* TiNb2O5 in R-3, #148: r2SCAN+U (remark: the magnetic order is undecided) largest atomic moment 0.14 μB
* LuNbGe in Pnma, #62: r2SCAN density 9.41 g/cm³, cohesive energy 5.51 eV/atom, states at Fermi level 0.587 per eV per atom